## bare W(110), reaction aniline → NHPh* + H* (dissociative adsorption), 1.13 nm² cell
r2SCAN+rVV10 results
Bader charge on the reacting N atom in the transition state: -1.19 e
Bader charge on the reacting H atom in the transition state: 0.02 e

## reactant-side complex on the gas-phase pathway from MoOF4 + cyclo[OSiH2OSiH2OSiH2] to MoO(OSiH2OSiH2OSiH2F)F3, singlet; second reactant: a molecular model of a siloxane ring of three Si; surface modeled: silica
r2SCAN-D4//ωB97X-D3(BJ) results
remark: not checked against measurements
298 K enthalpy referenced to the isolated reactants: -51.3 kJ/mol

## 3C-SiC (space group F-43m) doped with 1.8×10²¹ cm⁻³ Ge occupying 3.7% of the Si sites, non-SOC calculation, ordered array of neutral impurities, host at its undoped r2SCAN lattice constants
TASK on r2SCAN geometries results
remark: not checked against measurements
CB velocity ratio (doped/undoped, corrected for zone folding, at the EF expected for 1 e⁻ per dopant): 0.99
retained spectral weight (unfolded conduction band, at the level for 1 electron/dopant): 99 %
Ge character of the conduction band at the Fermi level corresponding to one electron per dopant: 2.8 %
wavefunction weight of the undoped conduction band on the replaced atom, at the nominal Fermi level for one electron per impurity atom: 2.6 %

## amorphous mixed oxide of indium, gallium and zinc in the atomic proportions 4:1:1, Ga atom (bonded to 4 O; 1.64 Å from the defect) at an O vacancy (charge +2; the missing O was bonded to 3 In and 1 Ga; nearest metals Ga at 1.6 Å, In at 2.1 Å, In at 2.5 Å, In at 2.8 Å and In at 3.3 Å)
r2SCAN results
remark: not checked against measurements; a learned potential made the glass; without the cell's charged background, about 0.2 eV higher per unit of positive charge; with the core hole its sign may differ
initial-state contribution to the Ga 1s binding energy shift from the average over Ga atoms in the defect-free film: 0.25 eV
ΔEB(Ga 1s, initial state) with respect to the same site in the defect-free cell: 0.40 eV

## H loss from cyclo[C(CH)CHCHCHCHCH]* to the surface, giving cyclo[C(C)CHCHCHCHCH]* + H*, on Mo(110)
harmonic transition-state theory on optB88-vdW//rev-vdW-DF2 results
remark: the same calculation in rev-vdW-DF2 missed its lab check on barriers
log10 of the forward rate constant in s⁻¹ at 200 °C: 7.6
log10 of the forward rate constant in s⁻¹ at 300 °C: 8.6
log10 of the forward rate constant in s⁻¹ at 400 °C: 9.3
log₁₀(k_−1/s⁻¹), reverse step, per site with θ = 1 for each reacting adsorbate, T = 300 °C: 5.7

## gas-phase dissociative ionization e⁻ + HfCl3(OiPr) → HfCl2(OiPr) + Cl⁺ + 2 e⁻
r2SCAN-D4//ωB97X-D3(BJ) results
remark: not checked against measurements
thermochemical onset at 0 K: 18.33 eV

## low-cristobalite SiO2 (101) facet terminated by single silanols at 4.9/nm², O atom (in Br2HHfO; bonded to H and Hf; donating an H bond to O) of the adsorbed product of the step O-HfBr3* + H2O → O-HfBr2(OH)* + HBr (earlier: HfBr4 binds at O-H and loses Br as HBr), adsorbate coverage of 0.61 per nm²
r2SCAN+rVV10 results
remark: the product may have lower forms
d(O–H): 0.97 Å
d(O–Hf): 1.90 Å
H···O hydrogen-bond length (as donor): 1.92 Å
perpendicular height above the outermost heavy atom of the adsorbate-free substrate: 1.6 Å

## reaction Ru(cymene)(chd)* → Ru(cyclo[C(C(CH3)2)CHCHC(CH3)CHCH])(chd)* + H* on Ru(0001) precovered with 3.8 NH per nm², 1.59 nm² cell, chd: 1,3-cyclohexadiene, cymene: p-cymene
harmonic transition-state theory on RPBE//rev-vdW-DF2 results
remark: the barrier may be too high, as the path starts above the reactants' lowest state; may be too fast, as any rise to the separated fragments isn't counted; the reactant is unbound in this method, so this means little
log10 of the forward rate constant in s⁻¹ at 200 °C: -6.8
log10 of the forward rate constant in s⁻¹ at 300 °C: -3.3
log10 of the forward rate constant in s⁻¹ at 400 °C: -0.9

## gas-phase dissociative ionization e⁻ + HfF4(PMe3) → HfF3(PMe3)⁺ + F + 2 e⁻
PBE0-D3(BJ)//ωB97X-D3(BJ) results
remark: not checked against measurements
thermochemical onset at 0 K: 12.03 eV

## the gas-phase ligand exchange NbF5 + Si2H6 → NbHF4 + SiH3SiH2F
PBE0-D3(BJ)//ωB97X-D3(BJ) results
remark: not checked against measurements
enthalpy barrier at 298 K with respect to the free reactants on the singlet potential energy surface: 71.5 kJ/mol

## NiAl(110) (clean surface), surface Ni atom (bonded to 6 Al and 3 Ni, and to Mo of the adsorbate; 0.3 Å below the adsorbate-free surface's top heavy atom) beside intact adsorbed MoF6, adsorbate coverage of 1.08 per nm²
r2SCAN+rVV10 results
remark: partly dissociated, with a bond stretched by over 18%
Ni-Al bond length (min): 2.27 Å
maximum Ni–Al bond length: 2.61 Å
r(Ni-Ni): 2.66 Å
surface–adsorbate Ni–Mo bond length: 2.46 Å

## L12 TiRh3, after r2SCAN structural relaxation
PBEsol results
mean Fermi velocity vF: 5.22 ×10⁵ m/s